Computed values

Q: What does r²SCAN-D4//ωB97X-D3(BJ) give for the gas-phase dissociative electron attachment e⁻ + CoCl2(SMe2) → CoCl2⁻ + Me2S (remark: not checked against measurements)?
A: The thermochemical threshold energy at 0 K is -1.44 eV.

Task: estimate the scalar-relativistic r²SCAN result for an isolated neutral Co–Ag atom pair (screened-to-unscreened ratio of the internuclear potential, for the lowest state found) (remark: not checked against measurements).
Answer: screening function (0.3 Å apart) 0.133, screening function (0.35 Å apart) 0.104, screening function (0.4 Å apart) 0.0826, screening function (0.45 Å apart) 0.0668, screening function (0.5 Å apart) 0.0544 and screening function (0.6 Å apart) 0.0343